## La$_{7}$Ni$_{16}$ (space group Fmm2)
HSE06 results
density of states within about 0.4 eV of the Fermi level: 0.392 states/eV per atom